{"formula": "ordered Ga₀.₅Al₁.₅O₃", "sg": "Pna2₁", "xc": "r2SCAN, of the electrons alone, at long wavelengths", "refractive index n": 1.794, "birefringence": 0.009}
{"formula": "sulvanite copper tantalum telluride", "xc": "PBE", "density ρ [g/cc]": 6.75, "energy above the convex hull of competing phases [meV/atom]": -83, "cohesive energy per atom [eV per atom]": 3.81}
{"formula": "YAl4B", "sg": "P6/mmm", "case": "wavelength: 250, thickness: 10", "xc": "PBE", "lowest principal plasma energy [eV]": 4.24, "250 nm reflectivity [%]": 66, "−Re(ε)/Im(ε) at a wavelength of 250 nm": 1.12, "lightness L*": 82, "CIELAB red–green component": 4, "b* value": -2}
{"formula": "OsZr₃", "sg": "P4/mmm", "xc": "r2SCAN", "formation energy per atom [eV per atom]": -0.27}
{"formula": "BaTc2P2", "sg": "I4/mmm", "xc": "r2SCAN", "density ρ [g/cc]": 6.43, "energy above the convex hull of competing phases [meV/atom]": 53, "cohesive energy per atom [eV per atom]": 5.15, "Fermi-level density of states [per eV per atom]": 0.64}
{"formula": "Na2Au", "sg": "I4/mcm", "xc": "r2SCAN, from the optical spectrum", "ωp,intra [eV]": 5.90}
{"formula": "HfCoSn", "sg": "P-62m", "xc": "r2SCAN", "vF [10⁵ m/s]": 3.58}
{"formula": "Ni₁₇Co₃V₃P₆", "sg": "R3m", "xc": "r2SCAN", "formation energy per atom [eV per atom]": -0.38}